- process e⁻ + CuCl(CO) → CuCl⁻ + CO (DEA, gas phase): B2GP-PLYP-D3(BJ)//ωB97X-D3(BJ) (remark: not checked against measurements) thermochemical threshold energy at 0 K 0.59 eV
- gas-phase ion-pair formation e⁻ + AlH2(NMe2) → AlH(NMe2)⁺ + H⁻ + e⁻: CCSD(T)//ωB97X-D3(BJ) (remark: not checked against measurements) thermochemical threshold energy at 0 K 9.59 eV